DFT results

crystal & space group & method & remark & result \\
\hline
CuNbMo$_2$Se$_6$ & Cmc2$_1$ & r²SCAN+rVV10 & - & calculated VBM–CBM gap 0.64 eV \\
CaIn$_2$P$_2$ & P$\bar{6}$m2 & HSE06+D3 & - & calculated minimum direct band gap 1.34 eV; calculated band gap with SOC 0.81 eV; crystal density 4.62 g/cm^3; E$_{hull}$ (compound itself excluded from the hull) 69 meV per atom \\
HfSnO$_4$ & P2/m & DFT (r2SCAN) & - & crystal density 8.11 g/cm^3; E$_{hull}$ (compound itself excluded from the hull) 22 meV per atom; E$_{coh}$ per atom 6.31 eV/atom \\
Sc6Al2O & Fm-3m & DFT (r2SCAN) & the magnetic order is undecided & net spin moment 0.00 μ_B/atom \\